Formula, System, Functional, Remark, ¹⁷O QCC (C_Q) [MHz], Quadrupole asymmetry parameter η
amorphous InGaZnO4 generated with a cooling rate of 3 K/ps, "O atom (neighbours Ga at 1.82 Å (which has 4 O), Zn at 1.92 Å (4 O), In at 2.10 Å (4 O); 2.59 Å from the defect) at an O vacancy holding one H (charge -1; as H on metal; the missing O was bonded to 2 In, 1 Ga and 1 Zn; nearest metals In at 1.3 Å, In at 2.1 Å, Ga at 2.3 Å, Zn at 2.7 Å and Ga at 3.4 Å)", LAK on r²SCAN geometries, "such values missed their lab check; a learned potential made the glass; metals trap two of the electrons, and in HSE06 such forms are almost never as stable as charge +1", 4.44, 0.57